First-principles data

With transition-state theory on rev-vdW-DF2//r2SCAN+rVV10, we obtain for the reaction Si3H8(g) + H* → SiH3* + Si2H6(g) (exchange with a surface group; the molecule's Si atom gives one of its own H atoms to the leaving group, and takes the surface's) at a surface Si atom on H-covered Si(001)-2×1, strained by −3.0% in its plane (2.22 nm² cell) (remark: not checked against measurements; a higher saddle may lie on the way; a lower path may exist) a log10 r (r in s⁻¹ per free site), from the gas phase at 1 Torr and 400 °C of -9.1, a log10 r (r in s⁻¹ per free site), from the gas phase at 1 Torr and 600 °C of -6.6, a log10 r (r in s⁻¹ per free site), from the gas phase at 1 Torr and 800 °C of -5.0, a log10 r (r in s⁻¹ per free site), from the gas phase at 1 Torr and 1000 °C of -3.9, a lg(k/s⁻¹), adsorbed state → TS, at 400 °C of 0.1 and a lg(k/s⁻¹), adsorbed state → TS, at 600 °C of 3.1.

Calculations on the etch step (*O)SiF3 + CF2(g) → SiF3-CF2-*O (CF2 inserting into the Si-O back bond; once the site has reacted with 1 HF) on amorphous SiO2 with 4.1 F per nm² (at a site with one Si that starts bonded to F at 1.56, F at 1.57, F at 1.57 and O at 1.61 Å, whose 1.61 Å bond breaks, 1.45 nm² cell) with transition-state theory on HSE06-D3(BJ)//r2SCAN+rVV10 with a ωB97M-V cluster correction (remark: r2SCAN+rVV10 missed its lab check on barriers; one patch of a glass that a learned potential made; one site of one small amorphous model; the surface is metastable, as it has a lower form) yield a log₁₀ of the barrier-crossing rate (s⁻¹ per free site) from the gas phase at 25 °C and 1 Torr of -11.8, a log₁₀ of the barrier-crossing rate (s⁻¹ per free site) from the gas phase at 250 °C and 1 Torr of -6.7, a log₁₀ of the barrier-crossing rate (s⁻¹ per free site) from the gas phase at 600 °C and 1 Torr of -3.8, a log₁₀[k(25 °C)/s⁻¹] for reaction from the adsorbed complex of -4.3 and a log₁₀[k(250 °C)/s⁻¹] for reaction from the adsorbed complex of 1.6.

Calculations on the reaction SiH3CH3(g) → SiH3* + CH3* (dissociative adsorption; SiH3 goes to the Ge atom and CH3 to the Si atom) at the two atoms of one dimer (bare Si and bare Ge) on otherwise H-covered Si(001)-2×1 (2.36 nm² cell) with transition-state theory on ωB97M-V//r2SCAN+rVV10 with a CCSD(T) cluster correction (remark: r2SCAN+rVV10 missed its lab check on barriers) yield a log10 r (r in s⁻¹ per free site), from the gas phase at 1 Torr and 400 °C of -6.0, a log10 r (r in s⁻¹ per free site), from the gas phase at 1 Torr and 600 °C of -4.2, a log10 r (r in s⁻¹ per free site), from the gas phase at 1 Torr and 800 °C of -3.1, a log10 r (r in s⁻¹ per free site), from the gas phase at 1 Torr and 1000 °C of -2.3, a lg(k/s⁻¹), adsorbed state → TS, at 400 °C of 1.0 and a lg(k/s⁻¹), adsorbed state → TS, at 600 °C of 3.5.